Computed values

[DFT-PBEsol] Au5Ag6Zn(001) (space group Immm, orthorhombic), thickness t = 6.0 Å (remark: doubtful): density of states within about 0.2 eV of the Fermi level = 0.327 states/eV per atom
[DFT-r2SCAN] Zr3Ir2PdAl3 (space group P-62m): density of states within about 0.2 eV of the Fermi level = 0.383 states/eV per atom
[HISS] Ni2Ag2In5Bi(11-20) (space group P3m1, trigonal), thickness t = 9.0 Å: density of states within about 0.2 eV of the Fermi level = 0.344 states/eV per atom
[DFT-PBEsol] BaZn2(110) (space group Imma, orthorhombic), thickness t = 6.3 Å: density of states within about 0.2 eV of the Fermi level = 0.850 states/eV per atom
[AM05] Zr3Ta2C5 (space group C2/m), (100) surface, 18.7 Å film: density of states within about 0.2 eV of the Fermi level = 0.379 states/eV per atom
[DFT-PBEsol] BaRhPdSb2(100) (space group P4/nmm, tetragonal), thickness t = 9.4 Å: density of states within about 0.2 eV of the Fermi level = 0.685 states/eV per atom
[DFT-HSE06] Ti2Rh(001) (space group Cmcm, orthorhombic), thickness t = 8.7 Å: density of states within about 0.2 eV of the Fermi level = 0.730 states/eV per atom
[DFT-r2SCAN] Co3Ag2Al (space group C2/m, monoclinic): density of states within about 0.2 eV of the Fermi level = 0.503 states/eV per atom, spin polarisation near the Fermi level = -46.21 %, largest spin moment on one atom = 1.954 μB
[DFT (LDA)] PdPtGe (space group I-4m2), (100) surface, 9.9 Å film: density of states within about 0.2 eV of the Fermi level = 0.451 states/eV per atom
[DFT-HSE06] Au2Cu3InSn6(10-10) (space group P-3m1, trigonal), thickness t = 7.4 Å (remark: doubtful): density of states within about 0.2 eV of the Fermi level = 0.296 states/eV per atom
[DFT (LDA)] Ta3In (space group P4/mmm), (110) surface, 4.8 Å film (remark: doubtful): density of states within about 0.2 eV of the Fermi level = 1.227 states/eV per atom
[PBEsol+SOC] PdAg2(001) (space group I4/mmm, tetragonal), thickness t = 5.9 Å: density of states within about 0.2 eV of the Fermi level = 0.364 states/eV per atom
[DFT-HSE06] Y4SiGeS2(100) (space group I-4m2, tetragonal), thickness t = 11.3 Å: density of states within about 0.2 eV of the Fermi level = 0.120 states/eV per atom
[DFT (LDA)] SrNiAl2(11-20) (space group R-3m, rhombohedral), thickness t = 12.5 Å: density of states within about 0.2 eV of the Fermi level = 0.736 states/eV per atom
[DFT (LDA)] YIrGa(001) (space group Pnma, orthorhombic), thickness t = 3.8 Å (remark: doubtful): density of states within about 0.2 eV of the Fermi level = 0.524 states/eV per atom
[r2SCAN+SOC] HfZrAuAg (space group P4mm, tetragonal): density of states within about 0.2 eV of the Fermi level = 0.507 states/eV per atom, mean Fermi velocity = 4.608 10⁵ m/s
[DFT (LDA)] VMo (space group Fd-3m), (311) surface, 11.0 Å film: density of states within about 0.2 eV of the Fermi level = 0.988 states/eV per atom
[DFT-r2SCAN] Ru3Co2Cu(010) (space group Amm2, orthorhombic), thickness t = 5.2 Å (remark: doubtful): density of states within about 0.2 eV of the Fermi level = 0.939 states/eV per atom, spin polarisation near the Fermi level = -7.17 %, largest spin moment on one atom = 2.100 μB
[DFT (LDA)] Ta5S8 (space group C2/m, monoclinic), sheet, 1 ML: density of states within about 0.2 eV of the Fermi level = 0.300 states/eV per atom
[DFT-PBEsol] CePdSb (space group P63/mmc): density of states within about 0.2 eV of the Fermi level = 2.888 states/eV per atom, spin polarisation near the Fermi level = 91.16 %, shear modulus (Hill average) = 32.76 GPa, Young's modulus (Hill average) = 87.11 GPa, elastic constant C11 = 163.9 GPa, elastic constant C12 = 104.8 GPa
[DFT-PBEsol] Hf3Ru2Pd, (101) film, about 12 Å thick ({310} on the underlying cubic axes): density of states within about 0.2 eV of the Fermi level = 0.678 states/eV per atom
[SOGGA] Y2SnC (space group R-3m, rhombohedral): density of states within about 0.2 eV of the Fermi level = 0.344 states/eV per atom, mean Fermi velocity = 5.614 10⁵ m/s
[DFT-r2SCAN] SrAuCuSi2(100) (space group I-4m2, tetragonal), thickness t = 6.4 Å (remark: doubtful): density of states within about 0.2 eV of the Fermi level = 0.349 states/eV per atom
[DFT-HSE06] ScInAl (space group P-6m2, hexagonal): density of states within about 0.2 eV of the Fermi level = 0.347 states/eV per atom, mean Fermi velocity = 6.170 10⁵ m/s
[rMS-RPBEl] Sc2AsSb (space group P4/mmm), (110) surface, 11.2 Å film: density of states within about 0.2 eV of the Fermi level = 0.077 states/eV per atom
[TM] Heusler TiPd2Sn (space group Fm-3m): density of states within about 0.2 eV of the Fermi level = 0.608 states/eV per atom, mean Fermi velocity = 3.416 10⁵ m/s
[DFT-r2SCAN] Nb2C, (010) film, about 8 Å thick, with Ti for the outermost Nb: density of states within about 0.2 eV of the Fermi level = 0.668 states/eV per atom
[DFT-r2SCAN] Y6Al2O (space group Fm-3m), (111) surface, 21.8 Å film: density of states within about 0.2 eV of the Fermi level = 0.995 states/eV per atom
[DFT-r2SCAN] TaSnSe4 (space group C2/m, monoclinic), sheet, 1 ML: density of states within about 0.2 eV of the Fermi level = 0.416 states/eV per atom
[DFT-HSE06] TiW4 (space group I4/m), (110) surface, 14.9 Å film: density of states within about 0.2 eV of the Fermi level = 0.616 states/eV per atom
[r2SCAN+SOC] LaZnAl(110) (space group C2/m, monoclinic), thickness t = 3.9 Å: density of states within about 0.2 eV of the Fermi level = 1.197 states/eV per atom
[BEEF-vdW] Sc3As2S, (010) film, around 8 Å in thickness: density of states within about 0.2 eV of the Fermi level = 0.296 states/eV per atom